Q: What does LDA give for CaK2Se2 (P-3m1) (+1.6% biaxial strain in the (10-10) plane, other dimensions held) (remark: doubtful)?
A: The hole mass (harmonic mean over directions) is 2.168 m_e.

Q: What does rVV10 give for Al4Te2SeS (R3m, rhombohedral)?
A: The hole mass (harmonic mean over directions) is 0.351 m_e, the shear modulus (Hill average) is 16.78 GPa, the Young's modulus (Hill average) is 42.33 GPa, the elastic constant C11 is 79.90 GPa and the elastic constant C12 is 22.38 GPa.

Task: estimate the LDA result for KInMo2O8 (P-3m1, trigonal) (remark: doubtful).
Answer: hole mass (harmonic mean over directions) 2.916 m_e

Task: estimate the PBEsol result for SrCa2As2 (P-3m1, trigonal).
Answer: hole mass (harmonic mean over directions) 0.495 m_e, shear modulus (Hill average) 21.70 GPa, Young's modulus (Hill average) 55.01 GPa, elastic constant C11 72.17 GPa and elastic constant C12 32.51 GPa

Q: What does LDA give for AlN (Fm-3m, cubic) (-1% uniaxial strain along [110])?
A: The hole mass (harmonic mean over directions) is 0.615 m_e, the energy relative to the unstrained cell is 1.521 meV/atom and the uniaxial stress, positive in tension is -6.142 GPa.

Q: What does HISS give for C13H10N4O5 (C2, monoclinic) (+3% biaxial strain in the (010) plane, other dimensions held) (remark: doubtful)?
A: The hole mass (harmonic mean over directions) is 6.435 m_e.

Task: estimate the GLLB-SC result for In3Ga2AlP6 (Pm) (at 1.5 GPa).
Answer: hole mass (harmonic mean over directions) 0.288 m_e

Q: What does mBEEF give for BeCN2 (I-42d, tetragonal) (-0.75% biaxial strain in the (001) plane)?
A: The hole mass (harmonic mean over directions) is 1.780 m_e, the energy relative to the unstrained cell is 0.759 meV/atom and the mean in-plane stress, positive in tension is -0.954 GPa.

Task: estimate the HLE17 result for Cs2PdO2 (Immm, orthorhombic).
Answer: hole mass (harmonic mean over directions) 2.001 m_e

Task: estimate the SCAN+rVV10 result for Sr2PdH4 (I4/mmm).
Answer: hole mass (harmonic mean over directions) 0.844 m_e

Q: What does LDA give for C10H7Bi3 (P-1, triclinic) (on the lattice of C10H7Sb3) (remark: doubtful)?
A: The hole mass (harmonic mean over directions) is 1.160 m_e.

Task: estimate the PBEsol result for Ca4P2BrI (R-3m, rhombohedral).
Answer: hole mass (harmonic mean over directions) 0.650 m_e, shear modulus (Hill average) 23.32 GPa, Young's modulus (Hill average) 57.92 GPa, elastic constant C11 77.42 GPa and elastic constant C12 22.43 GPa

Task: estimate the r2SCAN+rVV10 result for WMo3S7Te (Pm, monoclinic).
Answer: hole mass (harmonic mean over directions) 0.871 m_e

Task: estimate the TASK result for Nb2O5 (Pmma).
Answer: hole mass (harmonic mean over directions) 1.734 m_e

Q: What does PBEsol give for MgHgS2 (P3m1, trigonal) (at 2 GPa)?
A: The hole mass (harmonic mean over directions) is 0.319 m_e.

Task: estimate the EV93 result for CaNa2I4 (C2/m) (remark: doubtful).
Answer: hole mass (harmonic mean over directions) 1.101 m_e